Calculated properties

r2SCAN+SOC predicts that a N_i^0 center in Hf5ScN5 [#2] (33-atom cell) has a density of states within about 0.4 eV of the Fermi level of 0.283 states/eV per atom.

GGA-PBEsol predicts that Bi2ZnSc6 [#189] has a density of states within about 0.4 eV of the Fermi level of 1.334 states/eV per atom.

TPSS gives ZnSnCSe [I212121] a density of states within about 0.4 eV of the Fermi level of 0.057 states/eV per atom.

r2SCAN+rVV10 gives a V_O^0 center (site 2 of 3) in Sc6O5 [#12] (33-atom cell) a density of states within about 0.4 eV of the Fermi level of 0.511 states/eV per atom.

MS0 predicts that HfBaP2 [#12] has a density of states within about 0.4 eV of the Fermi level of 0.138 states/eV per atom.

optB88-vdW predicts that A15 Nb3Si has a density of states within about 0.4 eV of the Fermi level of 1.098 states/eV per atom.

HISS predicts that a Co_Pd center (4-fold site) in ZnPd3Y2Si4 [#115] (1 in 12) has a density of states within about 0.4 eV of the Fermi level of 0.279 states/eV per atom.

r²SCAN gives a V_Ti^0 center in Ni5TiAs [#123] (28-atom cell) a density of states within about 0.4 eV of the Fermi level of 0.375 states/eV per atom.